## CuAlSe2 (space group No. 194)
DFT-PBEsol results
remark: doubtful
mean electronic relative permittivity: 7.913
long-wavelength refractive index (mean over directions): 2.813
measured: CuAlSe2 (I-42d): electronic permittivity = 6.3 (298 K, from refractive index squared); CuAlSe2 (chalcopyrite, I-42d): refractive index = 2.6

## InVO4 (space group No. 88)
DFT-PBEsol results
mean electronic relative permittivity: 5.977
long-wavelength refractive index (mean over directions): 2.445
birefringence (extraordinary less ordinary index): -0.152

## RbSbTe2 (space group No. 166)
DFT-PBEsol results
remark: doubtful
mean electronic relative permittivity: 13.13
mean lattice thermal conductivity at 300 K: 1.621 W/(m K)
lattice thermal conductivity across the c axis at 300 K: 1.756 W/(m K)
lattice thermal conductivity along the c axis at 300 K: 1.351 W/(m K)
mean lattice thermal conductivity at 300 K with a single isotope of each element: 1.629 W/(m K)
long-wavelength refractive index (mean over directions): 3.624

## RbNaH2 (space group No. 38)
DFT-PBEsol results
mean electronic relative permittivity: 3.166
long-wavelength refractive index (mean over directions): 1.779

## MgSnF6 (space group No. 225)
DFT (LDA) results
mean electronic relative permittivity: 1.972
long-wavelength refractive index (mean over directions): 1.404
birefringence (extraordinary less ordinary index): 0.000

## Ba3SiO5 (space group No. 140)
SG4 results
mean electronic relative permittivity: 3.856
long-wavelength refractive index (mean over directions): 1.964
birefringence (extraordinary less ordinary index): -0.012

## SrCa3O4 (space group No. 221), (001) in-plane biaxial strain of +3%, no out-of-plane cell relaxation
EV93 results
mean electronic relative permittivity: 3.645
long-wavelength refractive index (mean over directions): 1.909
birefringence (extraordinary less ordinary index): 0.009

## Sr2Ca2Mg2AsP3 (space group No. 8)
DFT-PBEsol results
remark: doubtful
mean electronic relative permittivity: 8.590
long-wavelength refractive index (mean over directions): 2.931

## Ga2AlBP4 (space group No. 38), uniaxially strained by -4.5% along [010], zero transverse strain
DFT (r2SCAN) results
remark: doubtful
mean electronic relative permittivity: 9.267
long-wavelength refractive index (mean over directions): 3.044

## Na3BrI2 (space group No. 139)
r2SCAN+D3(BJ) results
mean electronic relative permittivity: 3.021
long-wavelength refractive index (mean over directions): 1.738
birefringence (extraordinary less ordinary index): -0.007

## YIn2GaN4 (space group No. 25)
DFT-PBEsol results
remark: doubtful
mean electronic relative permittivity: 7.660
long-wavelength refractive index (mean over directions): 2.768

## Rb2NaRhI2Br4 (space group C2/m)
DFT (LDA) results
mean electronic relative permittivity: 4.422
long-wavelength refractive index (mean over directions): 2.103